IrNi<sub>3</sub>As<sub>4</sub>Se<sub>4</sub> (P1), (010) face; r2SCAN meta-GGA; surface energy: 0.63 J m⁻²